When Ti3VC2P2 (P3m1, No. 156) is calculated with DFT-PBEsol, the formation energy from the elements is -1.04 eV/atom.
We ran MACE-MPA-0 (machine-learned potential) on WAl2 (Cmcm, No. 63) and found that its formation energy from the elements is -0.10 eV/atom.